wurtzite indium nitride (P6₃mc), point defect Pb_In | r²SCAN | Q_Bader(Pb), q = +1 1.56 e
In3AlAs4 (P-43m), Pb on Al's site, an ordered alloy | r2SCAN+rVV10 | Q_Bader(Pb), q = +1 0.64 e